DFT results

Within HSE06, the O-site N dopant in a-InGaZnO4 (270 K/ps quench) (on a fourfold-coordinated O site with Ga (1.90, 2.04 Å) and In (2.12, 2.30 Å) neighbors in the defect-free host) (remark: a learned potential made the glass; not checked against measurements, and a related check on crystals missed; one site in one model) is found to have a reaction energy for filling the oxygen vacancy with ½N2 (charge state 0 → -1, Fermi level at the CBM, negative if favorable) of 0.17 eV and a reaction energy for filling the oxygen vacancy with ½N2 (charge state +2 → -1, Fermi level at the CBM, negative if favorable) of 1.31 eV.